DFT results

1. Zr3Pt3In2Sb (space group Imm2), neutral In vacancy, In-rich: r2SCAN E_f 2.91 eV
2. silver chromium oxide Ag₂CrO₂ (space group P3̄m1), neutral O vacancy, O-rich: r2SCAN E_f 4.30 eV
3. lithium dysprosium oxide LiDyO₂ (space group P2₁/c), neutral O vacancy, O-rich: r2SCAN E_f 6.96 eV
4. ThPt3Al2 (space group P6/mmm), neutral Pt vacancy, Pt-rich: r2SCAN E_f 2.33 eV
5. lithium lanthanum aluminum selenide LiLa₆Al₃Se₁₄ (space group P3), neutral Se vacancy, Se-rich: r2SCAN E_f 3.49 eV
6. Bi₃SbS₆ (space group P2₁/m), neutral S vacancy, S-rich: r2SCAN+rVV10 E_f 1.47 eV
7. TaNiAl intermetallic (space group F4̄3m), neutral Al vacancy, Al-rich: r2SCAN E_f 4.78 eV
8. Ba3Nb2O7 (space group I4/mmm), neutral O vacancy, O-rich: r2SCAN E_f 6.34 eV
9. Li10Lu10O19 (space group P21/m), neutral Lu vacancy, Lu-rich: r2SCAN E_f 2.99 eV
10. KBa₇Sb₃Te₃ (space group R3), neutral Te vacancy, Te-rich: r2SCAN+rVV10 E_f 4.64 eV
11. LiIn4Al3As6Te2 (space group P-4), neutral Te vacancy, Te-rich: r2SCAN+rVV10 E_f 1.60 eV
12. V3(PO4)2 (space group P21/c), neutral V vacancy, V-rich: r2SCAN+U E_f 1.68 eV
13. HgMo2Te4 (space group P-3m1), neutral Te vacancy, Te-rich: r2SCAN+rVV10 E_f 2.76 eV
14. nickel manganese oxide Ni₁₁Mn₂O₁₃ (space group P1̄), neutral Ni vacancy, Ni-rich: r2SCAN+U E_f 1.25 eV
15. potassium copper selenide KCuSe (space group P6₃/mmc), neutral Cu vacancy, Cu-rich: r2SCAN E_f -0.33 eV
16. Nd2Ir2O7 (space group Fd-3m), neutral O vacancy, O-rich: r2SCAN E_f 4.18 eV